First-principles data

formula, space group, method, D_calc [g/cm³], average nearest-neighbour interatomic distance [Å], a-axis length [Å], length of lattice vector c [Å], average distance from the Y site to its 6 nearest neighbors [Å]
YGaO3, R3c, DFT (PBE), 5.849, 2.021, 5.450, 13.68, 2.313